At the DFT-LDA level, Mg/Si co-substituted wurtzite AlN with cation-site fractions of 25% Mg and 25% Si (stress-free, one quasi-random Al24Mg12Si12N48 cell, single domain) (remark: not checked against measurements) shows a C11 of 350 GPa, a C12 of 134 GPa, a C13 of 110 GPa, a C33 of 326 GPa and a C44 of 105 GPa.
According to DFT (PBEsol), wurtzite AlN with 33.3% Gd on the cation sublattice ((0001) film at -3% biaxial strain, one quasi-random Al32Gd16N48 cell, single domain) (remark: not checked against measurements) has a C11 of 235 GPa, a C12 of 128 GPa, a C13 of 125 GPa, a C33 of 272 GPa and a C44 of 41 GPa.
According to DFT (PBEsol), wurtzite GaN with 4.17% B on the cation sublattice ((0001) film at +3% biaxial strain, one quasi-random Ga46B2N48 cell, single domain) (remark: not checked against measurements) has a C11 of 298 GPa, a C12 of 85 GPa, a C13 of 83 GPa, a C33 of 335 GPa and a C44 of 97 GPa.
At the r2SCAN+rVV10 level, cerium-doped Hf0.5Zr0.5O2 in the polar Pca2_1 phase, Ce on 6.25% of cation sites ((111) film at +3% biaxial strain, one quasi-random Hf15Zr15Ce2O64 cell, single domain, axis 1 the long one and 3 along the polarization as counted from fluorite) (remark: not checked against measurements) shows a C11 of 231 GPa, a C22 of 354 GPa, a C33 of 355 GPa, a C23 of 101 GPa, a C13 of 52 GPa and a C12 of 72 GPa.
At the r2SCAN+rVV10 level, polar orthorhombic (Pca21) Hf0.5Zr0.5O2 with Y on 12.5% of the cation sites and compensating vacancies on 3.12% of the O sites ((111) film at +2% biaxial strain, one quasi-random Hf14Zr14Y4O62 cell, single domain, axis 1 the long one and 3 along the polarization as counted from fluorite) (remark: not checked against measurements; the polar phase is strongly distorted) shows a C11 of 291 GPa, a C22 of 371 GPa, a C33 of 375 GPa, a C23 of 121 GPa, a C13 of 89 GPa and a C12 of 113 GPa.
According to r2SCAN meta-GGA, wurtzite-structure AlN with 6.25% cation-site occupancy by silicon and 2.08% charge-compensating metal-site vacancies ((0001) film at -1% biaxial strain, one quasi-random Al44Si3N48 cell, single domain) (remark: not checked against measurements) has a C11 of 415 GPa, a C12 of 148 GPa, a C13 of 103 GPa, a C33 of 402 GPa and a C44 of 116 GPa.
At the DFT (PBEsol) level, Be/Si co-substituted wurtzite AlN with cation-site fractions of 25% Be and 25% Si (stress-free, one quasi-random Al24Be12Si12N48 cell, single domain) (remark: not checked against measurements) shows a C11 of 387 GPa, a C12 of 123 GPa, a C13 of 102 GPa, a C33 of 386 GPa and a C44 of 119 GPa.
At the HSE06 hybrid DFT level, polar orthorhombic (Pca21) ZrO2 with Sc on 3.12% of the cation sites and V on 3.12% of the cation sites (stress-free, one quasi-random Zr30ScVO64 cell, single domain, axis 1 the long one and 3 along the polarization as counted from fluorite) (remark: not checked against measurements) shows a C11 of 296 GPa, a C22 of 385 GPa, a C33 of 384 GPa, a C23 of 126 GPa, a C13 of 84 GPa and a C12 of 114 GPa.
At the DFT (PBEsol) level, Li/In co-substituted wurtzite ZnO with cation-site fractions of 4.17% Li and 4.17% In (stress-free, one quasi-random Zn44Li2In2O48 cell, single domain) (remark: not checked against measurements) shows a C11 of 191 GPa, a C12 of 116 GPa, a C13 of 102 GPa, a C33 of 199 GPa and a C44 of 35 GPa.
According to HSE06 hybrid DFT, polar o-ZrO2 with 3.12% of the cations replaced by Mg and 1.56% of the O sites left vacant as compensation (stress-free, one quasi-random Zr31MgO63 cell, single domain, axis 1 the long one and 3 along the polarization as counted from fluorite) (remark: not checked against measurements) has a C11 of 332 GPa, a C22 of 389 GPa, a C33 of 391 GPa, a C23 of 127 GPa, a C13 of 95 GPa and a C12 of 126 GPa.
At the r2SCAN meta-GGA level, cerium-doped HfO2 in the polar Pca2_1 phase, Ce on 12.5% of cation sites (stress-free, one quasi-random Hf28Ce4O64 cell, single domain, axis 1 the long one and 3 along the polarization as counted from fluorite) (remark: not checked against measurements) shows a C11 of 351 GPa, a C22 of 395 GPa, a C33 of 390 GPa, a C23 of 137 GPa, a C13 of 112 GPa and a C12 of 142 GPa.
At the r2SCAN meta-GGA level, Gd,Ta-codoped polar orthorhombic ZrO2 (Pca2₁) with 12.5% Gd and 12.5% Ta on the cation sites (stress-free, one quasi-random Zr24Gd4Ta4O64 cell, single domain, axis 1 the long one and 3 along the polarization as counted from fluorite) (remark: not checked against measurements) shows a C11 of 266 GPa, a C22 of 356 GPa, a C33 of 341 GPa, a C23 of 112 GPa, a C13 of 71 GPa and a C12 of 101 GPa.
According to r2SCAN+rVV10, wurtzite Al0.67Sc0.33N with 16.7% Ga on the cation sublattice (stress-free, one quasi-random Al24Sc16Ga8N48 cell, single domain) (remark: not checked against measurements) has a C11 of 306 GPa, a C12 of 150 GPa, a C13 of 132 GPa, a C33 of 217 GPa and a C44 of 96 GPa.
At the DFT-LDA level, polar o-HfO2 with 6.25% of the cations replaced by La and 1.56% of the O sites left vacant as compensation ((111) film at +2% biaxial strain, one quasi-random Hf30La2O63 cell, single domain, axis 1 the long one and 3 along the polarization as counted from fluorite) (remark: not checked against measurements) shows a C11 of 325 GPa, a C22 of 365 GPa, a C33 of 365 GPa, a C23 of 119 GPa, a C13 of 98 GPa and a C12 of 121 GPa.
According to r2SCAN meta-GGA, polar o-ZrO2 with 9.38% of the cations replaced by Sr and 4.69% of the O sites left vacant as compensation (stress-free, one quasi-random Zr29Sr3O61 cell, single domain, axis 1 the long one and 3 along the polarization as counted from fluorite) (remark: not checked against measurements) has a C11 of 283 GPa, a C22 of 327 GPa, a C33 of 338 GPa, a C23 of 119 GPa, a C13 of 105 GPa and a C12 of 119 GPa.
According to DFT (PBEsol), w-AlN with 25% La on the cation sublattice, ordered as complete columns parallel to c (stress-free, Al36La12N48 cell, single domain) (remark: not checked against measurements) has a C11 of 233 GPa, a C12 of 120 GPa, a C13 of 79 GPa, a C33 of 297 GPa and a C44 of 67 GPa.
According to DFT-LDA, polar orthorhombic (Pca21) Hf0.5Zr0.5O2 with Ce on 12.5% of the cation sites ((111) film at 0% biaxial strain, one quasi-random Hf14Zr14Ce4O64 cell, single domain, axis 1 the long one and 3 along the polarization as counted from fluorite) (remark: not checked against measurements) has a C11 of 384 GPa, a C22 of 395 GPa, a C33 of 386 GPa, a C23 of 145 GPa, a C13 of 138 GPa and a C12 of 163 GPa.
At the r2SCAN meta-GGA level, wurtzite GaN with In on 33.3% of the cation sites ((0001) film at -3% biaxial strain, one quasi-random Ga32In16N48 cell, single domain) (remark: not checked against measurements) shows a C11 of 339 GPa, a C12 of 161 GPa, a C13 of 110 GPa, a C33 of 384 GPa and a C44 of 70 GPa.
According to HSE06 hybrid DFT, wurtzite Al0.75Sc0.25N with Zn on 4.17% of the cation sites and Zr on 4.17% of the cation sites (stress-free, one quasi-random Al32Sc12Zr2Zn2N48 cell, single domain) (remark: not checked against measurements) has a C11 of 316 GPa, a C12 of 146 GPa, a C13 of 131 GPa, a C33 of 228 GPa and a C44 of 100 GPa.
According to r2SCAN+rVV10, polar orthorhombic (Pca21) ZrO2 with Ga on 12.5% of the cation sites and Ta on 12.5% of the cation sites (stress-free, one quasi-random Zr24Ga4Ta4O64 cell, single domain, axis 1 the long one and 3 along the polarization as counted from fluorite) (remark: not checked against measurements; linear only in small strains) has a C11 of 180 GPa, a C22 of 293 GPa, a C33 of 344 GPa, a C23 of 83 GPa, a C13 of 24 GPa and a C12 of 26 GPa.
According to DFT (PBEsol), wurtzite Al0.67Sc0.33N with 12.5% In on the cation sublattice (stress-free, one quasi-random Al26Sc16In6N48 cell, single domain) (remark: not checked against measurements) has a C11 of 275 GPa, a C12 of 142 GPa, a C13 of 126 GPa, a C33 of 191 GPa and a C44 of 85 GPa.
At the DFT-LDA level, polar o-Hf0.5Zr0.5O2 with 3.12% of the cations replaced by Be and 1.56% of the O sites left vacant as compensation (stress-free, one quasi-random Zr16Hf15BeO63 cell, single domain, axis 1 the long one and 3 along the polarization as counted from fluorite) (remark: not checked against measurements) shows a C11 of 385 GPa, a C22 of 385 GPa, a C33 of 371 GPa, a C23 of 127 GPa, a C13 of 122 GPa and a C12 of 155 GPa.
At the DFT-LDA level, wurtzite GaN with In on 8.33% of the cation sites ((0001) film at -2% biaxial strain, one quasi-random Ga44In4N48 cell, single domain) (remark: not checked against measurements) shows a C11 of 381 GPa, a C12 of 166 GPa, a C13 of 112 GPa, a C33 of 432 GPa and a C44 of 87 GPa.
According to DFT (PBEsol), Ca/Ti co-substituted wurtzite AlN with cation-site fractions of 8.33% Ca and 8.33% Ti ((0001) film at +3% biaxial strain, one quasi-random Al40Ca4Ti4N48 cell, single domain) (remark: not checked against measurements) has a C11 of 280 GPa, a C12 of 107 GPa, a C13 of 112 GPa, a C33 of 193 GPa and a C44 of 108 GPa.